| Crystal | Space group | Functional | CIELAB lightness L* | a* | b* value | CIELAB chroma C* |
|---|---|---|---|---|---|---|
| As4 Ca1 Ni6 | P-6m2 | r²SCAN | 73 | -1 | 4 | 4 |
| Sb1 Se1 | Imm2 | r²SCAN+rVV10 | 72 | 2 | -8 | 9 |
| Al2 Si2 Sr3 | Immm | r²SCAN | 71 | -2 | 1 | 2 |
| C1 Hf1 N1 Nb1 | R3m | r²SCAN | 83 | -1 | 34 | 34 |
| Au11 In1 Y1 | C2/m | r²SCAN | 85 | 0.00 | 15 | 15 |
| La6SnS5 | C2/m | r²SCAN+rVV10 | 60 | 10 | 4 | 11 |
| Al3 Au1 Ca2 | P6<sub>3</sub>/mmc | r²SCAN | 80 | -2 | 0.00 | 2 |
| Bi4 Mg1 Pd15 | P4/mmm | r²SCAN | 85 | 0.00 | 1 | 1 |
| Mg1 Se6 Y5 | C2/m | r²SCAN | 76 | 4 | 56 | 57 |
| Al1 Pd6 Pt2 | C2/m | r²SCAN | 85 | 1 | 3 | 3 |
| Hf3 In1 Mn2 | P4/mmm | r²SCAN | 78 | -2 | -1 | 2 |
| As1 Ge1 P2 Sn2 | Fmm2 | r²SCAN | 78 | 0.00 | -8 | 8 |
| Ca1 La3 Pt8 | R3m | r²SCAN | 78 | 4 | 2 | 5 |
| N3 Sc4 Sn1 | P6<sub>3</sub>/mmc | r²SCAN | 67 | 1 | 3 | 3 |
| B2 La1 Ru2 | I4/mmm | r²SCAN | 70 | -1 | 2 | 3 |
| SrRuGe | P4/nmm | r²SCAN+rVV10 | 71 | 1 | 3 | 3 |